{"compound": "Sr5Ge2N6", "space_group": "C2/c", "method": "DFT (r2SCAN)", "lattice contribution to the thermal conductivity at room temperature, maximized over direction (Boltzmann equation, r2SCAN functional) [W/m·K]": 1.27}
{"compound": "ZrSnO4", "space_group": "Cmmm", "method": "DFT (r2SCAN)", "lattice contribution to the thermal conductivity at room temperature, maximized over direction (Boltzmann equation, r2SCAN functional) [W/m·K]": 39.19}
{"compound": "CsNdCdTe3", "space_group": "Cmcm", "method": "DFT (r2SCAN)", "lattice contribution to the thermal conductivity at room temperature, maximized over direction (Boltzmann equation, r2SCAN functional) [W/m·K]": 1.08, "r2SCAN isotope effect P = (κ_pure − κ_nat)/κ_nat on the lattice thermal conductivity at room temperature [%]": 0.62}
{"compound": "Ba2La2MgTi3O12", "space_group": "P1", "method": "DFT (r2SCAN)", "lattice contribution to the thermal conductivity at room temperature, maximized over direction (Boltzmann equation, r2SCAN functional) [W/m·K]": 1.86}